First-principles data

tetragonal Co₄AgSn₅ intermetallic (P4/mmm, no. 123) / GGA-PBEsol / density: 9.528 g/cm³ / mean distance to the nearest neighbour: 2.720 Å / lattice constant a: 3.082 Å / lattice constant c: 17.20 Å / mean distance from the Sn site to its first shell of neighbours: 2.695 Å
tetragonal NbCo₂ intermetallic (I4₁/amd, no. 141) / GGA-PBEsol / density: 9.541 g/cm³ / mean distance to the nearest neighbour: 2.498 Å / lattice constant a: 3.594 Å / lattice constant c: 22.72 Å / mean distance from the Nb site to its 12 nearest neighbours: 2.618 Å
monoclinic strontium hafnium hydride Sr₂HfH₈ (C2/m, no. 12) / r2SCAN meta-GGA / density: 4.293 g/cm³ / mean distance to the nearest neighbour: 2.030 Å / lattice constant a: 10.38 Å / lattice constant b: 7.290 Å / lattice constant c: 3.778 Å / β of the conventional cell: 101.7 °
BiInOS2 (P4/nmm) / r2SCAN+D3(BJ) / density: 6.826 g/cm³ / mean distance to the nearest neighbour: 2.384 Å / lattice constant a: 3.917 Å / lattice constant c: 12.81 Å / mean distance from the In site to its first shell of neighbours: 2.370 Å
V5W3 (P4/mmm) / r2SCAN meta-GGA / density: 11.78 g/cm³ / mean distance to the nearest neighbour: 2.638 Å / lattice constant a: 3.061 Å / lattice constant c: 12.14 Å / mean distance from the W site to its 8 nearest neighbours: 2.647 Å
monoclinic Al₈As₃P₅ (Pm, no. 6) / HSE06 hybrid DFT / density: 2.890 g/cm³ / mean distance to the nearest neighbour: 2.386 Å / lattice constant a: 7.856 Å / lattice constant b: 3.927 Å / lattice constant c: 11.77 Å / β of the conventional cell: 109.5 °
tetragonal Mg₄Au₃In intermetallic (P4/mmm, no. 123) / r2SCAN meta-GGA / density: 9.026 g/cm³ / mean distance to the nearest neighbour: 2.851 Å / lattice constant a: 4.608 Å / lattice constant c: 6.957 Å / mean distance from the Au site to its first shell of neighbours: 2.957 Å
trigonal titanium vanadium niobium sulfide TiVNb₂S₈ (P3̄m1, no. 164) / r2SCAN+D3(BJ) / density: 3.991 g/cm³ / mean distance to the nearest neighbour: 2.430 Å / lattice constant a: 3.355 Å / lattice constant c: 23.09 Å / mean distance from the Nb site to its 6 nearest neighbours: 2.469 Å
KBaHgSb (P42/mmc) / r2SCAN meta-GGA / density: 5.737 g/cm³ / mean distance to the nearest neighbour: 3.606 Å
Cd5MgSTe5 (Pmm2) / HSE06 hybrid DFT / density: 5.232 g/cm³ / mean distance to the nearest neighbour: 2.765 Å / lattice constant a: 4.558 Å / lattice constant b: 4.558 Å / lattice constant c: 19.20 Å / mean distance from the Mg site to its 4 nearest neighbours: 2.788 Å
tetragonal La₃Ni₂ intermetallic (I4/mmm, no. 139) / GGA-PBEsol / density: 7.334 g/cm³ / mean distance to the nearest neighbour: 2.966 Å / lattice constant a: 3.505 Å / lattice constant c: 19.69 Å / mean distance from the Ni site to its 8 nearest neighbours: 2.997 Å
tetragonal copper tin antimonide CuSnSb₂ (I4̄2d, no. 122) / GGA-PBEsol / density: 6.088 g/cm³ / mean distance to the nearest neighbour: 2.588 Å / lattice constant a: 6.147 Å / lattice constant c: 12.29 Å / mean distance from the Cu site to its 4 nearest neighbours: 2.504 Å
triclinic C₁₂H₈N₂S₄ (P1̄, no. 2) / r2SCAN+D3(BJ) / density: 1.703 g/cm³ / mean distance to the nearest neighbour: 1.262 Å / lattice constant a: 3.845 Å / lattice constant b: 8.135 Å / lattice constant c: 9.980 Å / mean distance from the S site to its first shell of neighbours: 1.507 Å
monoclinic SSe₃Zr₅ (Cm, no. 8) / r2SCAN meta-GGA / density: 6.141 g/cm³ / mean distance to the nearest neighbour: 2.715 Å / lattice constant a: 14.68 Å / lattice constant b: 3.636 Å / lattice constant c: 10.23 Å / β of the conventional cell: 134.1 °
monoclinic nickel palladium germanide NiPd₃Ge₄ (Pm, no. 6) / r2SCAN meta-GGA / density: 8.973 g/cm³ / mean distance to the nearest neighbour: 2.445 Å / lattice constant a: 5.647 Å / lattice constant b: 3.553 Å / lattice constant c: 6.167 Å / β of the conventional cell: 90.06 °
rhombohedral AlAsInN (R3m, no. 160) / r2SCAN meta-GGA / density: 5.156 g/cm³ / mean distance to the nearest neighbour: 2.139 Å / lattice constant a: 3.718 Å / lattice constant c: 37.25 Å / mean distance from the N site to its 4 nearest neighbours: 2.134 Å
hexagonal Cl₂HgNO₃Rb (P6₃/mmc, no. 194) / r2SCAN meta-GGA / density: 4.230 g/cm³ / mean distance to the nearest neighbour: 1.925 Å / lattice constant a: 5.749 Å / lattice constant c: 11.49 Å / mean distance from the Rb site to its 12 nearest neighbours: 3.448 Å
tetragonal tin selenide SnSe (I4/mmm, no. 139) / r2SCAN+rVV10 / density: 5.756 g/cm³ / mean distance to the nearest neighbour: 2.717 Å / lattice constant a: 4.236 Å / lattice constant c: 12.71 Å / mean distance from the Sn site to its 5 nearest neighbours: 2.942 Å [measured: SnSe (Pnma): density 6.179 g/cm³ (273 K)]
cubic lithium magnesium germanide Li₂MgGe (F4̄3m, no. 216) / r2SCAN meta-GGA / density: 2.825 g/cm³ / mean distance to the nearest neighbour: 2.766 Å / lattice constant a: 6.387 Å / mean distance from the Ge site to its 8 nearest neighbours: 2.766 Å
monoclinic lead cadmium telluride PbCd₂Te₃ (C2/c, no. 15) / r2SCAN meta-GGA / density: 7.455 g/cm³ / mean distance to the nearest neighbour: 3.049 Å / lattice constant a: 7.620 Å / lattice constant b: 13.24 Å / lattice constant c: 7.619 Å / β of the conventional cell: 109.2 °
orthorhombic Mg₄La₂NdCu₄ intermetallic (Immm, no. 71) / GGA-PBEsol / density: 5.388 g/cm³ / mean distance to the nearest neighbour: 2.772 Å / lattice constant a: 3.907 Å / lattice constant b: 8.177 Å / lattice constant c: 14.92 Å / mean distance from the Cu site to its 9 nearest neighbours: 2.956 Å
FeSeSN3Cl2 (P-1) / r2SCAN+rVV10 / density: 3.165 g/cm³ / mean distance to the nearest neighbour: 1.815 Å / lattice constant a: 5.704 Å / lattice constant b: 6.833 Å / lattice constant c: 8.079 Å / mean distance from the Fe site to its 2 nearest neighbours: 1.834 Å
trigonal molybdenum titanium sulfide Mo₂TiS₆ (P3̄1m, no. 162) / r2SCAN+rVV10 / density: 4.402 g/cm³ / mean distance to the nearest neighbour: 2.407 Å / lattice constant a: 5.658 Å / lattice constant c: 5.879 Å / mean distance from the Mo site to its 6 nearest neighbours: 2.422 Å
trigonal CaH₂Se₂ (P3̄m1, no. 164) / r2SCAN+rVV10 / density: 3.066 g/cm³ / mean distance to the nearest neighbour: 1.763 Å / lattice constant a: 4.542 Å / lattice constant c: 6.064 Å / mean distance from the Se site to its first shell of neighbours: 1.463 Å